compound; system; theory; d(Co–Si) for the 4th–5th nearest Si atoms among those neighbouring Co or its original site [angstrom]; stretching constant k(Co–Si) for the 4th–5th nearest Si among atoms neighboring Co or its starting site [eV/Å²]; interatomic distance between Co and the 6th nearest of the silicon atoms neighboring it or its starting position [angstrom]; Co–Si stretching force constant for the 6th nearest Si among the neighbors of Co and of its initial site [eV/Å²]; interatomic distance between Co and the 7th nearest of the silicon atoms neighboring it or its starting position [angstrom]; Co–Si stretching force constant for the 7th nearest Si among the neighbors of Co and of its initial site [eV/Å²]
4H-SiC; substitutional Co impurity at the C site, polytype 4H, site C(k), defect charge -1, Co off-site after relaxation, similar to interstitial + adjacent vacancy; r²SCAN; 2.41; 2.4; 2.44; 1.8; 3.49; 0.0